Simulation summary

revTPSS predicts that monoclinic ordered ZrS0.5Se1.5 [Cm, monoclinic] (remark: doubtful: it includes the strain energy of another functional's geometry) has a formation energy of -1.45 eV/atom.